Simulation summary

According to MACE-MPA-0 (machine-learned potential), rhombohedral lead osmium fluoride PbOsF6 (R-3, #148) has an average volume per atom of 17.9 Å³/atom.